{"formula": "α-cristobalite SiO₂(101) with 4.9 single Si-OH groups per nm²", "case": "reaction O-H* + Ni(dmamp)2 → O-Ni(dmamp)* + Hdmamp (first ligand exchange; dmamp = 1-dimethylamino-2-methyl-2-propoxo), 1.63 nm² slab cell", "xc": "r²SCAN+rVV10", "H-O distance at the transition state (a bond that the reaction forms) [Å]": 1.24, "Ni-O distance at the transition state (a bond that the reaction forms) [Å]": 2.23, "O-H distance at the transition state (a bond that the reaction breaks) [Å]": 1.17, "Ni-O distance at the transition state (a bond that the reaction breaks) [Å]": 2.05, "Ni-N distance at the transition state (a bond that the reaction breaks) [Å]": 2.09, "lower bound on the transition state's imaginary frequency [cm-1]": 280}